With r2SCAN+U, at the ground state's structure, we obtain for Gd₂Si₂O₇ in P2₁/c, No. 14 a predicted Ce³⁺ 5d level position below the host CBM of 0.82 eV.

With r2SCAN, we obtain for Cs₂AuSi in I-42m, No. 121 a mean atomic volume of 47.6 Å^3/atom.

Calculations on the (12-32) surface of (CO2)(TeF6) in R-3 with r2SCAN+rVV10 yield an E_surf of 0.10 J m⁻².

Calculations on B₅Se₂S₃ in R-3m, No. 166 with r2SCAN+rVV10 yield a bulk elastic modulus of 56 GPa.